Computed values

Task: estimate the r²SCAN result for a (010)-oriented Ga2NiMg surface (space group Cmcm, #63) (remark: on (010), next to Ni).
Answer: transition-state (TS) energy for H2 splitting at the r2SCAN level 0.65 eV and r2SCAN final-state (FS) energy of H2 split into neighbouring adsorbates 0.21 eV

Q: What does r²SCAN give for a (0001)-oriented Pt2Rh5 surface (space group R-3m, #166) (remark: on (0001), next to Pt)?
A: The transition-state (TS) energy for H2 splitting at the r2SCAN level is -0.02 eV and the r2SCAN final-state (FS) energy of H2 split into neighbouring adsorbates is -0.51 eV.